First-principles data

## CsZn4BO11P2 (space group P21/m)
DFT (r2SCAN) results
modulus of rigidity: 16.6 GPa
modulus of elasticity: 44.8 GPa
Poisson's ratio σ: 0.35
density: 3.82 g/cm³
bulk modulus under hydrostatic loading: 43.5 GPa
elastic anisotropy index Aᵁ: 4.3

## Sr2AuN (space group R3m)
DFT (r2SCAN) results
m_h* (ab plane): 8.0 mₑ
hole mass parallel to the c-axis: 9.3 mₑ

## intermetallic V5WMn4 (space group P4/mmm)
DFT (r2SCAN) results
bandgap calculated with spin–orbit coupling (SOC): 0.00 eV

## manganese aluminum hydride MnAl2H5 (space group I4mm)
DFT (r2SCAN) results
formation energy: 0.0 eV atom⁻¹

## CuAu2Zn (space group P4/mmm)
DFT (r2SCAN) results
wavelength of the dip in reflectivity: 420 nm
R_min at the reflectivity dip: 48 %

## UHCl2 (space group P63/mmc)
r²SCAN+rVV10 results
m_h* (ab plane): 18 mₑ

## LiCs2HSe (space group Amm2)
r²SCAN+rVV10 results
hole mass parallel to the c-axis: 2.4 mₑ
effective hole mass parallel to a: 3.7 mₑ
hole eff. mass (b direction): 4.6 mₑ

## Rb4OBr2 (space group I4/mmm)
r²SCAN+rVV10 results
occupation n_4p per Rb atom: 6.0
mean energy of the filled rubidium 4p states measured from the valence band edge: -11.93 eV
occupation n_2p per O atom: 5.4
mean energy of the filled oxygen 2p states measured from the valence band edge: -0.64 eV
occupation n_4p per Br atom: 5.7
mean energy of the filled bromine 4p states measured from the valence band edge: -4.16 eV